Within r²SCAN+D3(BJ)-ATM, In3Al2P5 [R3m] is found to have a hole effective mass m_h* harmonically averaged over directions of 0.280 m_0.